First-principles data

Crystal, Functional, Remark, Formation energy with solid elemental Ru as reference [eV]
atomic Ru adsorbed on Ru(0001), RPBE//rev-vdW-DF2, the same calculation in rev-vdW-DF2 missed its lab check, 1.24